Simulation summary

r2SCAN gives Y₄HfN₄ (R3̄m, rhombohedral) a formation enthalpy of -1.70 eV/atom.
HSE06 gives Tb₂Ti₂O₇ (Fd3̄m, cubic) a formation enthalpy of -3.49 eV/atom.
r2SCAN gives SrCa₅O₆ (C2/m, monoclinic) a formation enthalpy of -3.16 eV/atom.
r2SCAN gives Sc2PdAg (Fm-3m) a formation enthalpy of -0.57 eV/atom.
r2SCAN gives Al₂GeS (I4̄2d, tetragonal) a formation enthalpy of -0.51 eV/atom.
PBE0 gives Ba8Sr23ZrO32 (P4/mmm) a formation enthalpy of -2.67 eV/atom.
r2SCAN predicts that ErNiAl (P6̄2m, hexagonal) has a formation enthalpy of -0.64 eV/atom.
r2SCAN+rVV10 predicts that Sc₃SnO (Pm3̄m, cubic) has a formation enthalpy of -1.66 eV/atom.
r2SCAN predicts that ZrGa₂Al₂C₄ (P3̄m1, trigonal) has a formation enthalpy of -0.12 eV/atom.
r2SCAN gives Ca₃Sn (Pm3̄m, cubic) a formation enthalpy of -0.52 eV/atom.
r2SCAN gives ScZn₂ (P6₃/mmc, hexagonal) a formation enthalpy of -0.39 eV/atom.
r2SCAN predicts that NiRuS₄ (P2₁/c, monoclinic) has a formation enthalpy of -0.56 eV/atom.
r2SCAN+rVV10 predicts that ordered Mg₀.₂₅Cd₀.₇₅Te (P4̄3m, cubic) has a formation enthalpy of -0.64 eV/atom.
r2SCANh predicts that Sc₁₆W₁₅MoN₄₈ (R3, rhombohedral) has a formation enthalpy of -1.08 eV/atom.
HSE06+D3 predicts that InAsS₄ (I4̄, tetragonal) has a formation enthalpy of -0.28 eV/atom.
HSEsol gives CaMg₈Hg₈Zn₁₅Se₃₂ (P4̄, tetragonal) a formation enthalpy of -0.88 eV/atom.
r2SCAN+rVV10 predicts that CaIn₂Sb₂ (P6₃/mmc, hexagonal) has a formation enthalpy of -0.57 eV/atom.
r2SCAN predicts that ScNi₆Ge₄ (P6̄m2, hexagonal) has a formation enthalpy of -0.44 eV/atom.
HSE06 predicts that CuCd2GaSe4 (I-42m) has a formation enthalpy of -0.68 eV/atom.
r2SCAN predicts that ordered Sr₀.₂₅Ca₀.₇₅Si (Pmm2, orthorhombic) has a formation enthalpy of -0.58 eV/atom.
r2SCAN predicts that Y₁₀Sn₄C₃ (I4/mmm, tetragonal) has a formation enthalpy of -0.81 eV/atom.
r2SCAN+rVV10 gives ZnAl₄As₄Se (R3m, rhombohedral) a formation enthalpy of -0.65 eV/atom.
r2SCAN+U predicts that La₂FeGaO₆ (P2₁/c, monoclinic) has a formation enthalpy of -2.94 eV/atom.
r2SCAN+rVV10 predicts that CaCo₂Si₂ (I4/mmm, tetragonal) has a formation enthalpy of -0.56 eV/atom.